Computed values

Q: What does HSE06 on r²SCAN geometries give for an O atom (of a hydroxyl; neighbours Zn at 1.90 Å (which has 4 O), In at 2.42 Å (5 O); H at 0.965 Å; 0.97 Å from the defect) at interstitial H (charge -1; as a hydroxyl; nearest metals Zn at 2.5 Å, In at 2.9 Å, Ga at 3.3 Å, Ga at 3.4 Å and Zn at 3.6 Å) in underdense amorphous InGaZnO4 of density 4.75 g/cm³ (remark: such values missed their lab check; a learned potential made the glass; it may ionize in a larger cell; metals trap two of the electrons, and in HSE06 such forms are almost never as stable as charge +1)?
A: The oxygen-17 quadrupolar coupling C_Q is -7.19 MHz and the asymmetry parameter of the nuclear quadrupole interaction is 0.68.